DFT results

1. Cd2 S4 Si1 (space group I-42m, no. 121): HSE theoretical band gap 3.2 eV
2. InGa2Zn (space group R-3m), on the lattice of InGa2Al: HSE theoretical band gap 0.0 eV
3. Cu1 O3 Si1 (space group Pmma, no. 51), -3% uniaxial strain along [010]: r2SCAN+D3(BJ) (remark: not the ground state) largest spin moment on one atom 0.719 μB, energy relative to the unstrained cell 11.89 meV/atom, uniaxial stress, positive in tension -11.33 GPa
4. Ga6 In1 N7 (space group R3m, no. 160): HSE theoretical band gap 1.9 eV
5. antiperovskite Sc3TlC: GGA-PBEsol (remark: without LO-TO splitting) highest zone-center phonon frequency 458 cm-1
6. ordered AlP0.25Sb0.75 (space group R3m, no. 160): HSE formation energy -0.3 eV/atom
7. Ca2LaNbO6 (space group R3), at 16 GPa: CHGNet 0.3.0 (machine-learned potential) volume 13 Å³/atom
8. ordered Cd0.5Zn0.5Te (space group Pmm2, no. 25), -2% biaxial strain in the (001) plane: r²SCAN (remark: without LO-TO splitting) highest zone-center phonon frequency 195 cm-1
9. ordered NaAgBr1.5I0.5 (space group C2, no. 5): B1WC theoretical band gap 3.4 eV
10. TaAu5 (space group C2/m), at 9 GPa: GGA-PBEsol (remark: without LO-TO splitting) highest zone-center phonon frequency 178 cm-1
11. Al5 Ta1 Ti2 (space group Pmm2, no. 25): r²SCAN density of states within about 0.2 eV of the Fermi level 0.426 states/eV per atom
12. Bi1 Cu1 K2 (space group Cmcm, no. 63): r2SCAN+D4 volume 34 Å³/atom
13. ScAgCuCd (space group F-43m): HSE formation energy -0.2 eV/atom
14. In4 Ni1 Pd3 (space group Im-3m, no. 229): PET-OMAD-S (machine-learned potential) shear modulus (Hill average) 36.17 GPa, Young's modulus (Hill average) 99.22 GPa, highest zone-centre vibration of the computed cell 189.8 cm⁻¹, energy of mixing from PdIn and NiIn in the Pm-3m structure 16.93 meV/atom, Poisson's ratio (Hill average) 0.372, longitudinal speed of sound in a polycrystal 4.119 km/s
15. Ag1 Ga1 Te2 (space group P3m1, no. 156): r2SCAN+rVV10 density of states within about 0.2 eV of the Fermi level 0.663 states/eV per atom
16. Be3 Mg1 Se4 (space group P-43m, no. 215): LDA birefringence (extraordinary less ordinary index) 0.000
17. Ag1 Na1 Se4 Y2 (space group P2/m, no. 10), -1% uniaxial strain along [010]: SevenNet-l3i5 (machine-learned potential) volume 25 Å³/atom
18. TaMoSe3Te (space group P3m1): optB88-vdW (remark: without LO-TO splitting) highest zone-center phonon frequency 295 cm-1
19. Cu3 Sc3 Se8 Si1 (space group P-4, no. 81): r2SCANh theoretical smallest direct gap 2.311 eV
20. In2B2AsP3 (space group Pm): r²SCAN mean distance from the In site to its 4 nearest neighbours 2.511 Å
21. K3 Nb1 O9 Ta2 (space group Cmmm, no. 65): HSE volume 13 Å³/atom
22. Mg1 Se4 V2 (space group C2/m, no. 12): SevenNet-l3i5 (machine-learned potential) bulk modulus 54 GPa
23. Hf2Zr2CN3 (space group P4mm): GGA-PBEsol elastic constant C33 584.0 GPa, elastic constant C44 142.9 GPa, Poisson's ratio (Hill average) 0.231, longitudinal speed of sound in a polycrystal 6.926 km/s, transverse speed of sound in a polycrystal 4.095 km/s, elastic Debye temperature 592.6 K
24. ordered Cd0.25Hg0.5Zn0.25Te (space group P-4m2, no. 115): LDA volume 32 Å³/atom
25. S1 Te1 (space group P1, no. 1): HSE theoretical band gap 1.2 eV
26. Hf2 Si1 (space group I4/mcm, no. 140), -1% uniaxial strain along [110]: TM volume 18 Å³/atom
27. Nb1 V1 (space group Fd-3m, no. 227): GGA-PBEsol density 7.811 g/cm³, mean distance to the nearest neighbour 2.708 Å, lattice constant a 6.254 Å, mean distance from the V site to its 8 nearest neighbours 2.708 Å
28. Ba1 Cu1 La1 O4 (space group I4mm, no. 107), +3% biaxial strain in the (001) plane: AM05 theoretical band gap 0.0 eV
29. Cu1 P2 Zr1 (space group P4/nmm, no. 129): HSE (remark: doubtful: it includes the strain energy of another functional's geometry) formation energy -0.9 eV/atom
30. Ag1 Ba2 Cu1 S4 (space group P4/mmm, no. 123): GGA-PBEsol formation energy -1.1 eV/atom
31. Al2 Fe1 Rh3 (space group P4/mmm, no. 123), -1.5% uniaxial strain along [100]: HSE theoretical band gap 0.0 eV
32. Cu2 Hg1 S1 Sn1 Te3 (space group Cm, no. 8), at 4.5 GPa: optB88-vdW density of states within about 0.2 eV of the Fermi level 0.064 states/eV per atom